Ru3Co2Ni in P3m1, trigonal, (11-20)-oriented surface, 7.9 Å thick film; HSE; average DOS within approximately ±0.2 eV of the Fermi level: 0.402 states/eV per atom; spin polarization near the Fermi level: 0.02 %; largest single-site spin moment (m_max): 2.192 μB
Pd6CuAl2 in Fmmm, orthorhombic, (0 0 1)-oriented surface, 18.2 Å thick film; r²SCAN; average DOS within approximately ±0.2 eV of the Fermi level: 0.282 states/eV per atom
Co4Ni in C2/m, monoclinic, (1 0 0)-oriented surface, 7.1 Å thick film; GGA-PBEsol; average DOS within approximately ±0.2 eV of the Fermi level: 1.128 states/eV per atom; spin polarization near the Fermi level: -72.13 %; largest single-site spin moment (m_max): 1.807 μB
Ba3CuIn in C2/m, (110) surface, 8.4 Å film; GGA-PBEsol; average DOS within approximately ±0.2 eV of the Fermi level: 1.091 states/eV per atom
RhCo4 in I4/mmm, tetragonal; r²SCAN; average DOS within approximately ±0.2 eV of the Fermi level: 0.788 states/eV per atom; spin polarization near the Fermi level: -62.84 %; arithmetic mean of the Voigt and Reuss shear moduli: 100.3 GPa; Hill Young's modulus EH: 259.2 GPa; elastic constant C11: 364.6 GPa; elastic constant C12: 97.18 GPa
RuPt3 in P4/mmm, tetragonal, (1 1 0)-oriented surface, 3.9 Å thick film; HSE (remark: doubtful); average DOS within approximately ±0.2 eV of the Fermi level: 0.686 states/eV per atom
IrCu in C2/m, monoclinic, (1 0 0)-oriented surface, 10.7 Å thick film; r²SCAN; average DOS within approximately ±0.2 eV of the Fermi level: 1.193 states/eV per atom
La6BiSe5 in C2/m, monoclinic, (0 1 0)-oriented surface, 19.5 Å thick film; SOGGA; average DOS within approximately ±0.2 eV of the Fermi level: 0.564 states/eV per atom
Sr2Ag2In in C2/c, (100) surface, 20.5 Å film; TM; average DOS within approximately ±0.2 eV of the Fermi level: 0.599 states/eV per atom
Sr3Al2Sn2 in Immm, (100) surface, 11.1 Å film; rev-vdW-DF2; average DOS within approximately ±0.2 eV of the Fermi level: 0.771 states/eV per atom
MgV5Ru6 in Immm, orthorhombic, (0 0 1)-oriented surface, 12.6 Å thick film; r²SCAN; average DOS within approximately ±0.2 eV of the Fermi level: 0.816 states/eV per atom
Sr2AgGe2 in C2/m; r²SCAN; average DOS within approximately ±0.2 eV of the Fermi level: 0.407 states/eV per atom